| Compound | Case | Functional | Remark | Mean O-Ge ICOHP (added O bonded to 1 Ge and 1 H) [eV] | Mean O-Ge bond order ICOBI (added O bonded to 1 Ge and 1 H) | Mean O-H ICOHP (added O bonded to 1 Ge and 1 H) [eV] | Mean O-H bond order ICOBI (added O bonded to 1 Ge and 1 H) |
|---|---|---|---|---|---|---|---|
| H-terminated Ge(111) (one H per top Ge) with 2.4 O per nm² adsorbed | 1.25 nm^2 surface supercell | r2SCAN+rVV10 | from a provisional projection | -6.93 | 0.80 | -9.13 | 0.81 |